Within PBEsol on HSE06 geometries, indium on a lattice site paired with an oxygen interstitial defect in diamond cubic elemental silicon (space group Fd-3m) (charge 0, spin 1/2, about Cs symmetry, nucleus: In with 4 Si at 2.51 to 2.65 Å, part of the defect, 2.65 Å from the atom with the most spin) is found to have a site spin magnetisation (Voronoi-cell integration) of 0.100 electrons.